Cd on B's site beside a vacancy of N in free-standing monolayer h-BN / rev-vdW-DF2 (remark: the electrons may not be bound; such values missed their lab check) / (-1/-2) defect level above the top of the valence band 5.50 eV / charge-state transition energy E(-1/-2) on the absolute vacuum scale -0.47 eV
an extra Ge atom in organosilicate glass (SiCOH) with CH2 as a quarter of its bridges, charge +1, Fermi level at mid-gap, mean over cells' lowest sites / DD-PBE0 on r2SCAN geometries (remark: not checked against measurements; the glass is a bond-switching model) / insertion energy relative to an isolated Ge atom -0.60 eV
Ga3AlP4 (P-43m), interstitial B, an ordered alloy / DD-RSH-CAM / shortest B–P separation, defect charge +3 1.96 Å / shortest B–P separation, defect charge +1 1.88 Å / shortest B–P separation, defect charge 0 1.88 Å / shortest B–P separation, defect charge -1 1.83 Å
bare β-Si₃N₄ (0001) surface, I atom (bonded to Si of the surface) of reacted SiH2I2 (split into H2ISi (on N and Si) and I (on Si)), adsorption density 0.67 nm⁻² / r2SCAN ΔSCF on r2SCAN+rVV10 geometries (remark: not checked against measurements; the surface is metastable, as it has a lower form; other products may be lower) / I 3d5/2 binding energy shift relative to I bonded to Si in gas-phase SiH₂I₂ -1.22 eV / initial-state contribution to the iodine 3d5/2 chemical shift from iodine bonded to silicon in SiH₂I₂ vapour -0.01 eV / core-hole screening part of the I 3d5/2 CLS relative to I bonded to Si in an isolated SiH₂I₂ molecule -1.21 eV
the reaction PtCl2(CO)2* → PtCl2(CO)* + CO* on Si-terminated PtSi(011) (axes b < a < c) precovered with 5.7 Cl per nm², 1.58 nm² cell / RPBE//rev-vdW-DF2 (remark: the saddle has no imaginary mode on a rigid slab; the surface itself rearranges; the layer rearranges into a higher form than its reference, and a lower one may exist) / transition-state level on the energy profile, with the gas-phase reactant as zero 3.28 eV
TaN (P6̄2m), vacancy-mediated rhodium diffusion, substitutional on the Ta site, paired with V_Ta / optB86b-vdW on r2SCAN geometries (remark: not checked against measurements; activation energies built on it missed their lab check) / migration energy along [001] 3.48 eV / in-plane (001) migration barrier, upper bound 4.32 eV / upper limit on the migration energy for diffusion in all three dimensions 4.46 eV / peak energy of the highest impurity–vacancy exchange step, measured from the most strongly bound impurity–vacancy pair 0.92 eV
4H-SiC (P63mc) with V on 2.78% of the C sites (1.3×10²¹ cm⁻³), periodic array of neutral dopants, site beside 4 Si (hexagonal), at the undoped r2SCAN lattice, site symmetry m, no spin-orbit coupling / LAK on r2SCAN geometries (remark: not checked against measurements; another form is close in energy, and other methods may prefer it) / percentage contribution of vanadium to the conduction band minimum (CBM) 11 % / energy of the minority-spin conduction band edge relative to the majority-spin edge 0.002 eV
amorphous Ga-Zn oxide (Ga:Zn = 5:1), O atom (bonded to 2 Ga and 1 Zn; to 2 Ga and 2 Zn without the defect; 2.08 Å from the defect) at an O vacancy (charge 0; the missing O was bonded to 3 Ga; nearest metals Ga at 1.5 Å, Ga at 1.6 Å, Ga at 2.2 Å, Ga at 3.1 Å and Zn at 3.5 Å) / r²SCAN (remark: not checked against measurements; a learned potential made the glass; with the core hole its sign may differ) / initial-state oxygen 1s core-electron binding energy minus its mean value in the film without defects 0.33 eV / ΔEB(O 1s, initial state) with respect to the same site in the defect-free cell 0.13 eV
B/P co-doped amorphous silica (3 B and 2 P per 14 Si, Si₂₈B₆P₄O₇₅ supercell), reaction Si-O + CH3OH → Si-OCH3 + H-O of one molecule with one Si-O bond, at one Si–O–P site with a 137° angle, chosen for a low-energy product, scissile bond 1.64 Å, 4 O on the attacked Si, 1 P and 1 Si on the leaving O / r2SCAN on r2SCAN+rVV10 geometries (remark: the same calculation in r2SCAN+rVV10 missed its lab check on reaction energies; the glass is a bond-switching model) / E(product) − E(empty glass) − E(free molecule) -0.35 eV
RhAl (Pm3̄m), zinc substituting for aluminum, Δμi ≤ 0 and vacancy E_f ≥ 0 as the only bounds on the rich limits, no limits from other compounds / optB86b-vdW on r2SCAN geometries (remark: not checked against measurements) / heat of solution of bulk zinc at the Rh-rich limit -1.22 eV / heat of solution of bulk zinc at the Al-rich limit 0.51 eV
SiH₂I₂* → SiHI₂* + H* elementary reaction on Si-terminated CoSi₂ ((111) facet) with 3.4 ethylcyclopentadienyl groups per nm² preadsorbed, A = 1.49 nm² / optB88-vdW//rev-vdW-DF2 (remark: the same calculation in rev-vdW-DF2 missed its lab check on clean surfaces' barriers; the layer has a lower arrangement that the search missed; the barrier may be too low, as DFT didn't follow the whole path) / Ea from the adsorbed reactant 1.68 eV / transition-state level on the energy profile, with the gas-phase reactant as zero 1.03 eV
step in which adsorbed cyclo[CH₂CH₂CH₂CHCH] gives up H to the Si-terminated ZrSi₂(021) surface (axes c < a < b), leaving cyclo[CH₂CH₂CHCHCH]* / r2SCAN+rVV10//rev-vdW-DF2 (remark: not checked against measurements) / energy change of the surface reaction, each species adsorbed on its own 0.06 eV
Si(001)-2×1, otherwise clean, reaction F* + H* → HF(g) (recombinative desorption) at neighbouring atoms of two dimers in one row (Si-F and Ge-H), simulation cell of area 2.36 nm² / HSE06-D3(BJ)//r2SCAN+rVV10 (remark: its k-points omit Γ, so the gap may be too wide; the reference surface relaxed to a lower form) / computed pre-reaction bandgap of the thin slab with surface states included 0.94 eV / energy of the slab's highest occupied state with respect to vacuum prior to reaction -5.48 eV / lowest unoccupied orbital energy of the unreacted slab on the vacuum scale -4.53 eV / computed transition-state bandgap of the thin slab with surface states included 0.84 eV / computed HOMO–LUMO gap of the thin slab after reaction (including surface states, any gaseous by-product removed) 0.95 eV / top of the slab's occupied states referenced to vacuum after the step once any gaseous product has left -5.48 eV
IrO₂ (P4₂/mnm), cobalt substituting for iridium / RPBE on r2SCAN geometries / μ(Co) 2.47 μ_B
TiSi (Pnma), interstitial palladium diffusion, setting with b shortest and a longest / RPBE on r2SCAN geometries (remark: not checked against measurements) / migration energy along [010] 1.48 eV / migration barrier in all three dimensions 1.72 eV / highest saddle-point energy along the Pd diffusion path relative to bulk Pd 4.42 eV
cubic Y₂O₃ (Ia3̄), cobalt substituting for yttrium, yttrium site having 6 oxygen neighbours, mean distance 2.28 Å, excess of spin-up over spin-down worth 3 μB at charge -1 and 2 μB at charge -2, charge -1 relaxed to a metastable form / HISS (remark: the host also self-traps holes; such values missed their lab check) / vertical emission energy for recombination of a valence band hole with the defect in charge state -2 4.16 eV
orthorhombic antipolar HfO₂ (space group No. 61, Pbca) containing scandium on 6.25% of its cation sites and charge-balancing oxygen vacancies on 1.56% of its O sites, film constrained in plane to the (001) net of the polar phase, biaxially strained by -2%, own lowest-energy orientation, alloy modeled by one Hf₃₀Sc₂O₆₃ SQS / r²SCAN (remark: not checked against measurements) / energy difference from the polar Pca2_1 film, E − E_film(Pca2_1) -43.4 meV per formula unit
SnO₂ in non-crystalline form, reaction Sn-O + H2 → Sn-H + H-O of one molecule with one Sn-O bond, bond selected as typical, Sn–O distance 2.03 Å, first shell of 6 O for the attacked Sn and 3 Sn for the leaving O, Sn–O–Sn angles involving the bond 107°, 127° / r2SCAN+rVV10 (remark: this method missed its lab check on reaction energies; a learned potential made the glass; other bonds change too; the search is unsure in glasses with a metal; reducing the cations instead may be far more favourable; the attacked bond doesn't fully break) / ΔG of reaction at 25 °C, 1 bar per gas 1.60 eV / ΔG of reaction at 400 °C, 1 bar per gas 2.09 eV / ΔG of reaction at 900 °C, 1 bar per gas 2.74 eV
gaseous Mg(NEt2)(OH), name: (diethylamido)(hydroxo)magnesium / binary-encounter-Bethe (BEB) theory on G0W0 levels//ωB97X-D3(BJ) (remark: not checked against measurements) / 50 eV total electron ionisation (EI) cross-section 18.5 Å² / 70 eV total electron ionisation (EI) cross-section 19.5 Å² / 100 eV total electron ionisation (EI) cross-section 18.9 Å² / 200 eV total electron ionisation (EI) cross-section 14.9 Å² / 500 eV total electron ionisation (EI) cross-section 8.70 Å² / 1000 eV total electron ionisation (EI) cross-section 5.26 Å²
amorphous In-Ga oxide (In:Ga = 2:1), O atom (bonded to 3 In and 1 Ga; 3.13 Å from the defect) at an O vacancy holding one H (charge +1; as H on metal; the missing O was bonded to 2 In and 1 Ga; nearest metals Ga at 1.9 Å, In at 2.3 Å, In at 2.6 Å, In at 3.2 Å and In at 3.4 Å) / r²SCAN (remark: such values missed their lab check; a learned potential made the glass) / oxygen-17 quadrupolar coupling C_Q 2.90 MHz / electric field gradient asymmetry parameter 0.76
a shorted capacitor of wurtzite Al0.67Sc0.33N (0001) between Ti-ended TiN(111) electrodes, 8 cation planes thick, ordered alloy with zigzag chains of the rarer cation, rock-salt TiN strained to fit the film, abrupt single-domain model, with Sc in place of all the outermost cations at its top interface, polarized away from the top interface / LDA on r2SCAN+rVV10 geometries (remark: not checked against measurements; the electrode is strained by up to 5.6%; carriers spilled into the film in r2SCAN+rVV10, so barriers and fields reflect a pinned band edge, not the interface) / out-of-plane electric field E_film (negative if opposed to the polarization P) 12.4 MV/cm
first intermediate in the aqueous cleavage of the Si-Si bond of SiF3-SiH2CH3 (a cluster model of carbon-doped silicon) by F⁻, 3 further explicit waters, etchant at 1 mol/L, associative path; at this point: adduct / B3LYP-D4/C-PCM / length of the Si–Si bond to the leaving group 2.345 Å
second transition state for Si–O bond cleavage by aqueous F⁻ in the SiO₂ cluster model Si(OSiH₃)(OH)₂-OSiH₃, no further explicit waters, etchant at 1 mol/L, associative path; at this point: Si-O breaks / ωB97M-V/SMD//B3LYP-D4 / WBI of the Si–O bond to the leaving group 0.15 / charge of the central Si in Knizia's intrinsic atomic orbital scheme 1.97 e / leaving-oxygen IAO charge -1.11 e
the product complex of the gas-phase protolysis Rh(CH2CHCH2)3 + HBr → Rh(CH2CHCH2)2Br + CH3CHCH2, singlet / PBE0-D3(BJ)//ωB97X-D3(BJ) (remark: not checked against measurements) / H(298 K) − ΣH(free reactants, 298 K) -123.1 kJ mol⁻¹